Simulation summary

[r²SCAN+rVV10] AgGe3SbTe5 (R3m, #160): ΔEf = -0.1 eV atom⁻¹
[r²SCAN+rVV10] D022-TiGa3 (I4/mmm, #139): ΔEf = -0.4 eV atom⁻¹
[r²SCAN] strontium beryllium silicide SrBeSi (P-6m2, #187): ΔEf = -0.3 eV atom⁻¹
[r²SCAN] RbKWO4 (C2/m): ΔEf = -2.4 eV atom⁻¹
[HSE06+D3] alpha-gallium(III) fluoride: ΔEf = -2.8 eV atom⁻¹ [expt.: formation enthalpy -1163 kJ/mol (298 K)]
[PBE] Ca2AuBi (Fm-3m): ΔEf = -0.8 eV atom⁻¹
[r²SCAN] thallium barium lead oxide TlBa2PbO6 (R-3, #148): ΔEf = -1.7 eV atom⁻¹
[rev-vdW-DF2] CsNa2BAs2 (I4/mmm): ΔEf = -0.4 eV atom⁻¹